Simulation summary

Pt/Ru(0001) at −2% strain, 25 °C, 1 Pa by PBE => lowest swap energy with the first subsurface layer 0.44 eV, energy barrier for O + H 0.64 eV, OH + H activation energy (E_a) 0.25 eV
Pt3Pd on the Ir(111) substrate at a temperature of 30 °C and a pressure of 2000 Pa by PBE => lowest swap energy with the first subsurface layer 0.45 eV, energy barrier for O + H 0.89 eV, OH + H activation energy (E_a) 0.31 eV, cleaning time (log10 of the value in seconds) 1.86